r²SCAN gives hexagonal Mo2In2C (P63/mmc) a DOS near E_F (about ±0.2 eV) of 0.432 states/eV per atom.
HSE12s+SOC predicts that hexagonal YPd2Zn3 (P6/mmm) has a DOS near E_F (about ±0.2 eV) of 0.496 states/eV per atom.
rev-vdW-DF2 predicts that trigonal HfNbPtS6 (P3m1) (+1% strain applied along the [11-20] axis) has a DOS near E_F (about ±0.2 eV) of 0.292 states/eV per atom, an E_strain of 0.821 meV/atom and a σ (uniaxial, tension positive) of 1.389 GPa.
GGA-PBEsol predicts that cubic TiPt4Cu (F-43m) has a DOS near E_F (about ±0.2 eV) of 0.566 states/eV per atom, a VRH shear modulus G of 87.27 GPa, a Young's modulus E in the Hill approximation of 231.3 GPa, a C11 of 298.1 GPa, a C12 of 182.2 GPa and a C44 of 114.8 GPa.
GGA-PBEsol predicts that cubic VMnFeGa (F-43m) (+1.2% strain applied along the [111] axis) has a DOS near E_F (about ±0.2 eV) of 0.696 states/eV per atom, an average band velocity magnitude at E_F of 1.921 10⁵ m/s, a spin polarisation in the vicinity of the Fermi level of -81.85 %, a maximum local spin moment of 0.823 Bohr magnetons, a magnetocrystalline anisotropy per atom (positive favours an easy axis over an easy plane) of 0.002 meV/atom and a magnetocrystalline anisotropy energy per unit volume (positive values favor an easy axis) of 0.029 MJ/m³.
DFT-LDA gives rhombohedral Rh3Te2 (R32) a DOS near E_F (about ±0.2 eV) of 0.687 states/eV per atom.
r²SCAN predicts that CaPdCuGa2 (I-4m2) has a DOS near E_F (about ±0.2 eV) of 0.417 states/eV per atom.
r²SCAN predicts that Ni5In3 (Cmmm) (-1.6% biaxial strain in the (010) plane) has a DOS near E_F (about ±0.2 eV) of 0.569 states/eV per atom, an E_strain of 4.593 meV/atom and a mean in-plane normal stress in the tension-positive convention of -3.457 GPa.
HISS gives monoclinic MnPt2Co3 (C2/m) (+0.75% strain applied along the [010] axis) a DOS near E_F (about ±0.2 eV) of 0.207 states/eV per atom, a spin polarisation in the vicinity of the Fermi level of -14.51 % and a maximum local spin moment of 4.150 Bohr magnetons.
r2SCAN+SOC gives hexagonal Ti4PbSiN2 (P-6m2) (in the unit cell of Ti4SnSiN2) a DOS near E_F (about ±0.2 eV) of 0.605 states/eV per atom.
rev-vdW-DF2 gives V2NbGa2 (P4/mbm) (-2.4% uniaxial strain along [110]) a DOS near E_F (about ±0.2 eV) of 0.520 states/eV per atom.
HISS gives orthorhombic Ni2PtAl3 (Cmmm) a DOS near E_F (about ±0.2 eV) of 0.257 states/eV per atom.
AM05 predicts that monoclinic GaAl3N2As2 (Cm) ((010) in-plane biaxial strain of -0.5%) has a DOS near E_F (about ±0.2 eV) of 0.038 states/eV per atom.
AM05 gives tetragonal Al3Cu4 (I4/mmm) (uniaxial ε_[001] = +1%, ε_⊥ = 0) a DOS near E_F (about ±0.2 eV) of 0.196 states/eV per atom.
DFT-LDA predicts that hexagonal TiS (titanium monosulphide) (P63/mmc) has a DOS near E_F (about ±0.2 eV) of 0.662 states/eV per atom and an average band velocity magnitude at E_F of 2.655 10⁵ m/s.
DFT-LDA predicts that tetragonal MoRu4Ge3 (I4/mmm) has a DOS near E_F (about ±0.2 eV) of 0.988 states/eV per atom and a maximum local spin moment of 0.710 Bohr magnetons.
rMS-RPBEl predicts that tetragonal LaNiSnGe2 (I4mm) has a DOS near E_F (about ±0.2 eV) of 0.264 states/eV per atom.
HSEsol gives orthorhombic In2B2NAs3 (Amm2) a DOS near E_F (about ±0.2 eV) of 0.346 states/eV per atom.
BEEF-vdW gives V2CrFe (Fm-3m) a DOS near E_F (about ±0.2 eV) of 0.537 states/eV per atom and an average band velocity magnitude at E_F of 2.650 10⁵ m/s.
DFT-LDA predicts that orthorhombic Zr2C3 (Cmcm) has a DOS near E_F (about ±0.2 eV) of 0.181 states/eV per atom.
DFT-LDA gives Au4AgCuAl2 (R-3m) a DOS near E_F (about ±0.2 eV) of 0.257 states/eV per atom.
r2SCAN+rVV10 gives hexagonal V4Ni3 (P6/mmm) a DOS near E_F (about ±0.2 eV) of 0.955 states/eV per atom.
HSE predicts that orthorhombic Ge3Se2S (Amm2) has a DOS near E_F (about ±0.2 eV) of 0.044 states/eV per atom.
GAM gives monoclinic VNi5 (C2/m) (in the unit cell of NbNi5) a DOS near E_F (about ±0.2 eV) of 1.197 states/eV per atom.